Computed values

The (001) surface of HfTiSi (space group P4/nmm) (14.5 Å film) was studied in r²SCAN+SOC, where its near-Fermi-level density of states (DOS, window half-width ≈ 0.2 eV) equals 0.659 states/eV per atom. Within PBEsol+SOC, the (110) surface of FePdAl2 (space group P4/mmm) (4.1 Å film) is found to have a near-Fermi-level density of states (DOS, window half-width ≈ 0.2 eV) of 0.598 states/eV per atom, a max. atomic spin moment m_s of 2.300 Bohr magnetons and a largest orbital moment magnitude on any atom of 0.064 Bohr magnetons. Within DFT (PBEsol), MgLaPd4In2 (space group R-3m, No. 166) is found to have a near-Fermi-level density of states (DOS, window half-width ≈ 0.2 eV) of 0.472 states/eV per atom. Within r²SCAN+SOC, the (100) surface of ZrTaC2 (space group P4/nmm) (6.4 Å film) (remark: doubtful) is found to have a near-Fermi-level density of states (DOS, window half-width ≈ 0.2 eV) of 0.485 states/eV per atom. The (110) facet of Rh2CuAl (space group Fm-3m, No. 225) (4.2 Å thin film) was studied in DFT (r2SCAN) (remark: doubtful), where its near-Fermi-level density of states (DOS, window half-width ≈ 0.2 eV) equals 1.009 states/eV per atom. The (10-10) facet of Hf2Ni4ZnIn (space group P-3m1, No. 164) (10.8 Å thin film) was studied in DFT (PBEsol), where its near-Fermi-level density of states (DOS, window half-width ≈ 0.2 eV) equals 0.572 states/eV per atom. Within SOGGA, Sr4ZnIn3 (space group P4/mmm, No. 123) is found to have a near-Fermi-level density of states (DOS, window half-width ≈ 0.2 eV) of 0.675 states/eV per atom. Within hybrid DFT (HSE06), a (0001)-cut slab of Rh2In3 (ca. 11 Å thick, outermost indium exchanged for gallium) is found to have a near-Fermi-level density of states (DOS, window half-width ≈ 0.2 eV) of 0.407 states/eV per atom. A (110) film of Y3Au2Zn (about 13 Å thick, with Ag for the outermost Au) was studied in HISS, where its near-Fermi-level density of states (DOS, window half-width ≈ 0.2 eV) equals 0.541 states/eV per atom. The (110) facet of Fe2IrAl3 (space group P4/mmm, No. 123) (8.2 Å thin film) was studied in hybrid DFT (HSE06), where its near-Fermi-level density of states (DOS, window half-width ≈ 0.2 eV) equals 0.159 states/eV per atom, its spin polarization ratio near the Fermi energy equals 29.98 % and its max. atomic spin moment m_s equals 3.017 Bohr magnetons. The (110) facet of BaYIn2 (space group P4/mmm, No. 123) (13.8 Å thin film) was studied in DFT (r2SCAN), where its near-Fermi-level density of states (DOS, window half-width ≈ 0.2 eV) equals 0.723 states/eV per atom. The (110) surface of Ba9Ga4 (space group I4/m) (9.4 Å film) was studied in optB88-vdW, where its near-Fermi-level density of states (DOS, window half-width ≈ 0.2 eV) equals 1.413 states/eV per atom.